Calculated properties

[r2SCAN] Ca₂IrPtZn in No. 44: electric field gradient (EFG) Vzz at calcium nuclei = -3.37 ×10²¹ V/m², Ca quadrupolar asymmetry parameter ηQ = 0.73, magnitude of e²qQ/h at the Ca site = 3.32 MHz, highest Ca NQR frequency = 0.672 MHz, electric field gradient (EFG) Vzz at zinc nuclei = 10.0 ×10²¹ V/m², Zn quadrupolar asymmetry parameter ηQ = 0.59
[r2SCAN] Sr2NF in R-3m: electric field gradient (EFG) Vzz at strontium nuclei = 5.08 ×10²¹ V/m², Sr quadrupolar asymmetry parameter ηQ = 0.00, magnitude of e²qQ/h at the Sr site = 37.5 MHz, highest Sr NQR frequency = 6.24 MHz, electric field gradient (EFG) Vzz at nitrogen nuclei = 1.26 ×10²¹ V/m², N quadrupolar asymmetry parameter ηQ = 0.00
[r2SCAN] K₃Lu(PO₄)₂ in No. 11: electric field gradient (EFG) Vzz at lutetium nuclei = -17.3 ×10²¹ V/m², Lu quadrupolar asymmetry parameter ηQ = 0.78, magnitude of e²qQ/h at the Lu site = 1460 MHz, highest Lu NQR frequency = 292 MHz
[r2SCAN] Ba2Mg5Ga3 in Ibam: electric field gradient (EFG) Vzz at barium nuclei = 3.37 ×10²¹ V/m², Ba quadrupolar asymmetry parameter ηQ = 0.04, magnitude of e²qQ/h at the Ba site = 19.2 MHz, highest Ba NQR frequency = 9.61 MHz
[r2SCAN+rVV10] C₂₂H₃₂CuF₂N₄O₆ in No. 2: electric field gradient (EFG) Vzz at copper nuclei = -9.09 ×10²¹ V/m², Cu quadrupolar asymmetry parameter ηQ = 0.14, magnitude of e²qQ/h at the Cu site = 48.3 MHz, highest Cu NQR frequency = 24.3 MHz, electric field gradient (EFG) Vzz at fluorine nuclei = 27.1 ×10²¹ V/m², F quadrupolar asymmetry parameter ηQ = 0.18
[r2SCAN] Pd₅AlSi in No. 123: electric field gradient (EFG) Vzz at aluminum nuclei = -0.36 ×10²¹ V/m², Al quadrupolar asymmetry parameter ηQ = 0.00, magnitude of e²qQ/h at the Al site = 1.27 MHz, highest Al NQR frequency = 0.381 MHz, electric field gradient (EFG) Vzz at silicon nuclei = -0.21 ×10²¹ V/m², Si quadrupolar asymmetry parameter ηQ = 0.00
[r2SCAN] Sc₄RhInGa₂ in No. 166: electric field gradient (EFG) Vzz at gallium nuclei = 1.14 ×10²¹ V/m², Ga quadrupolar asymmetry parameter ηQ = 0.00, magnitude of e²qQ/h at the Ga site = 4.71 MHz, highest Ga NQR frequency = 2.36 MHz
[r2SCAN+rVV10] BaMnSb2 in I4/mmm: electric field gradient (EFG) Vzz at barium nuclei = -1.59 ×10²¹ V/m², Ba quadrupolar asymmetry parameter ηQ = 0.00, magnitude of e²qQ/h at the Ba site = 9.07 MHz, highest Ba NQR frequency = 4.54 MHz, electric field gradient (EFG) Vzz at manganese nuclei = 1.04 ×10²¹ V/m², Mn quadrupolar asymmetry parameter ηQ = 0.00
[r2SCAN] FeNi in No. 12: electric field gradient (EFG) Vzz at iron nuclei = 3.13 ×10²¹ V/m², Fe quadrupolar asymmetry parameter ηQ = 0.01, electric field gradient (EFG) Vzz at nickel nuclei = 1.64 ×10²¹ V/m², Ni quadrupolar asymmetry parameter ηQ = 0.44, magnitude of e²qQ/h at the Ni site = 6.42 MHz, highest Ni NQR frequency = 3.31 MHz
[r2SCAN] Y₄AlSe₃ in No. 221: electric field gradient (EFG) Vzz at aluminum nuclei = 0.00 ×10²¹ V/m², electric field gradient (EFG) Vzz at selenium nuclei = 4.49 ×10²¹ V/m², Se quadrupolar asymmetry parameter ηQ = 0.00
[r2SCAN] Pd₈Au₂Ge in No. 12: electric field gradient (EFG) Vzz at germanium nuclei = 5.88 ×10²¹ V/m², Ge quadrupolar asymmetry parameter ηQ = 0.63, magnitude of e²qQ/h at the Ge site = 27.9 MHz, highest Ge NQR frequency = 4.50 MHz
[r2SCAN] Sr2LaPt in Amm2: electric field gradient (EFG) Vzz at lanthanum nuclei = 12.1 ×10²¹ V/m², La quadrupolar asymmetry parameter ηQ = 0.23, magnitude of e²qQ/h at the La site = 60.3 MHz, highest La NQR frequency = 12.8 MHz